First-principles data

| Compound | Theory | Remark | Energy relative to the P6222 structure [meV/atom] |
|---|---|---|---|
| low quartz (O2Si) | rSCAN | doubtful: it includes the strain energy of another functional's geometry | -14.44 |